Simulation summary

RPBE//rev-vdW-DF2 predicts that further I atom added to Ir(111) with an existing I coverage of 4.8 atoms nm⁻² (surface cell area 1.03 nm²) (remark: the same calculation in rev-vdW-DF2 missed its lab check on clean surfaces) has an E<sub>ad</sub> (negative = bound) of -1.48 eV and an adsorption energy difference from the bare surface (positive if weaker) of 0.89 eV. r2SCAN ΔSCF on r2SCAN+rVV10 geometries gives an N atom (in C2H6N; bonded to 2 C, and to Si of the surface) of reacted Sn(NMe2)4 (split into C6H18N3Sn (on Ni and Si) and C2H6N (on Si)) on clean NiSi(010) slab (Miller indices referred to the Pnma cell with b shortest) (areal coverage of 0.44 per square nanometer) (remark: not checked against measurements; the thin slab distorts; the surface is metastable, as it has a lower form; other products may be lower) a work-function-corrected N 1s binding energy shift (adsorbate-free surface Φ added) from N bonded to 2 C and Sn in tetrakis(dimethylamido)tin(IV) vapour of -0.41 eV, a N 1s core-level shift excluding final-state screening (vs. N coordinated to 2 C and one Sn in Sn(NMe2)4 gas, adsorbate-free substrate work function added) of 1.53 eV and a final-state (screening) part of the N 1s shift (relative to N bonded to 2 C and Sn in gaseous Sn(NMe2)4, after adding the adsorbate-free surface's work function) of -1.94 eV. transition-state theory on HSE06//r2SCAN+rVV10 with r2SCAN+rVV10's prefactor predicts that a single Hf adatom on monolayer 1T-HfS2 (remark: the same calculation in r2SCAN+rVV10 missed its lab check on barriers; the program warned about an electronic state; assumes that the spin changes freely along the path) has a surface-diffusion hop rate per path, lowest-barrier direction, 25 °C of 0.040 s⁻¹, a surface-diffusion hop rate per path, lowest-barrier direction, 100 °C of 26 s⁻¹, a surface-diffusion hop rate per path, lowest-barrier direction, 250 °C of 40000 s⁻¹ and a surface-diffusion hop rate per path, lowest-barrier direction, 400 °C of 2.4e+06 s⁻¹. RPBE ΔSCF on r2SCAN+rVV10 geometries predicts that a C atom (in C2H5; bonded to 2 H and C, and to Pd of the surface) of the adsorbed product of the step ZnEt2 → ZnEt* + Et* on bare (111)-oriented palladium surface (areal coverage of 0.95 per square nanometer) (remark: not checked against measurements; the product may have lower forms) has a C 1s CLS (reference: C bonded to 3 H and C in gas-phase Et2Zn, work function φ of the adsorbate-free surface added) of -2.08 eV. PBEsol on rescaled r2SCAN geometries gives a freestanding NW (wire axis ∥ [001], D = 0.98 nm) of Ta<sub>2</sub>Si (tantalum silicide) (I4/mcm) (periodic Ta<sub>16</sub>Si<sub>8</sub> cell of 24 atoms, current parallel to the wire, at 300 K) (remark: not checked against measurements; partly reconstructed from the ideal cut; functionals differ widely on its moments; another spin state competes) a ballistic conductance G<sub>b</sub> of 2.99 G₀, a conductance per unit cross-section in the ballistic limit of 0.307 ×10¹⁵ S/m², a ballistic conductance per area normalized to the bulk value of 0.612, an electrical conductivity normalized to the bulk value for the same constant relaxation time of 0.170 and a percentage of ballistic conductance carried by majority-spin electrons of 53 %. HSE06 gives Pt on Zr's site in monoclinic ZrO2 (P21/c) (charge -1, spin 1/2, about C1 symmetry, nucleus: O with 1 Pt at 1.98 Å and 2 Zr at 2.02 to 2.15 Å, 1.98 Å from the atom with the most spin) (remark: this charge is never the stable one) a ¹⁷O HFC principal value A<sub>ii</sub> (lowest in magnitude) of -5.66 MHz, an intermediate-magnitude principal value of the ¹⁷O hyperfine tensor of -5.98 MHz, a ¹⁷O A-tensor eigenvalue of largest magnitude of -12.2 MHz and an A<sub>iso</sub>^core(¹⁷O) of 1.12 MHz. TASK gives interstitial oxygen near the interface of SiO<sub>2</sub> on Si<sub>3</sub>N<sub>4</sub> (interface 1, 5.8 Å into a-SiO<sub>2</sub>, charge 0: bonded to 1 O + 1 Si, charge -2: bonded to 2 Si) (remark: one site in one model; the defect moves or rebonds away from this site; its depth differs with its charge; the same calculation in HSE06 missed its lab check) a disproportionation energy U_eff for 2 D^q → D^(q+1) + D^(q−1), q = -1 of -1.27 eV. r2SCAN+rVV10 predicts that a surface O atom (bonded to Si, and to Cu of the adsorbate; 0.3 Å below the adsorbate-free surface's top heavy atom) beside the adsorbed product of the step O-Cu(hfac)* + N2H4 → O-Cu(NHNH2)* + Hhfac (earlier: Cu(hfac)2 binds at O-H and loses hfac as Hhfac) on (101) surface of α-cristobalite SiO<sub>2</sub> with a single-silanol density of 4.9 nm⁻² (areal coverage of 0.61 per square nanometer) (remark: the product may have lower forms) has a bond length d(O-Si) of 1.61 angstrom and an O(surface)-Cu(adsorbate) bond distance of 1.82 angstrom. HSE06 on r2SCAN+rVV10 geometries predicts that perovskite CaTiO<sub>3</sub> with 1 K for Ca and 1 Nb for Ti per 8 formula units (one SQS supercell relaxed to zero stress, P1 symmetry) (remark: not checked against measurements) has a calculated band gap of 3.84 eV. DD-RSH-CAM gives a Rh atom occupying an Al lattice site (Rh<sub>Al</sub>) in ordered AlSb<sub>0.5</sub>As<sub>0.5</sub> (P-4m2) (ordered alloy) a luminescence band width at room temperature for capture of a hole by the defect with charge -1 of 0.26 eV. r2SCAN+rVV10 gives Pca2₁ Hf<sub>0.5</sub>Zr<sub>0.5</sub>O<sub>2</sub> with an uncompensated oxygen-vacancy concentration of 3.12% of the O sublattice (Hf<sub>16</sub>Zr<sub>16</sub>O<sub>62</sub> SQS supercell, one configuration, matched to the polar phase's (111) plane at 0% biaxial strain, own lowest-energy orientation) a cell volume normalised by the number of cation sites of 33.37 Å³ and a half the trace of the in-plane stress tensor (tensile positive) of 0.1 GPa. GGA-PBEsol predicts that perovskite (BaTiO<sub>3</sub>)_8 containing 2 Ba-site La and 2 Ti-site Ga (single SQS, zero stress, Cm, pseudocubic a ≤ b ≤ c, monodomain, 0 K, clamped) (remark: the same calculation in r2SCAN+rVV10 missed its lab check; the cell is polar, so this may be a frozen ferroelectric's response) has a mean static relative permittivity of 133, a static relative permittivity along the a axis of 264, a static permittivity ε<sub>b</sub> of 67.6 and a static relative permittivity along the c axis of 67.6.